HfO₄Zr (Pc, monoclinic), (Oᵢ + Si_Hf) complex, polar orthorhombic phase, Hf and Zr in alternate (001) planes, charge -2, at a 3-fold site of O, C1 symmetry, local vibrational mode: the 3rd highest of 3 found about its light atoms, mostly of atoms other than the defect's O and Si
functional: PBEsol at r2SCAN's lattice
remark: its lab check passed, but had no case like this; may lie within the host's longitudinal optical band
harmonic frequency ω: 795 cm^-1